Q: What does SCAN give for As1 Ga2 In1 P2 (I-4m2, no. 119) (remark: doubtful: it includes the strain energy of another functional's geometry)?
A: The E_f is -0.37 eV/atom.

Q: What does revTPSS give for Ge1 Mg1 S3 (R-3, no. 148) (remark: doubtful: it includes the strain energy of another functional's geometry)?
A: The E_f is -0.72 eV/atom.

Q: What does DFT (PBEsol) give for Mg2Zn2STe2Se (Pm)?
A: The E_f is -0.76 eV/atom.

Q: What does DFT (PBEsol) give for ordered In0.2Ga0.8P (I-4m2, no. 119)?
A: The E_f is -0.35 eV/atom.

Task: estimate the rVV10 result for InSb3SeTe5 (Pm).
Answer: E_f -0.18 eV/atom

Q: What does PET-OMat-S (machine-learned potential) give for Ga2 Hg1 Se2 (R-3m, no. 166) (remark: doubtful: it relaxed to a cell whose proportions differ from the given one's by over 8%)?
A: The E_f is -0.46 eV/atom.

Task: estimate the PET-MAD-S 1.6 (machine-learned potential) result for Ga1 In2 N6 Sc3 (P3m1, no. 156).
Answer: E_f -1.08 eV/atom

Task: estimate the HSE06 hybrid DFT result for Co3 Ta2 V1 (R-3m, no. 166).
Answer: E_f 0.05 eV/atom

Task: estimate the r²SCAN+rVV10 result for F2 Mn2 O1 Se2 Sr2 (I4/mmm, no. 139).
Answer: E_f -2.63 eV/atom

Q: What does DFT (PBEsol) give for N3 Ta1 V5 (Cm, no. 8)?
A: The E_f is -1.08 eV/atom.

Task: estimate the optB88-vdW result for Ca1 P1 Pt1 (I4_1md, no. 109).
Answer: E_f -1.20 eV/atom

Q: What does DFT-LDA give for Pb7 S2 Se3 Te2 (R3m, no. 160) (remark: doubtful: it includes the strain energy of another functional's geometry)?
A: The E_f is -0.23 eV/atom.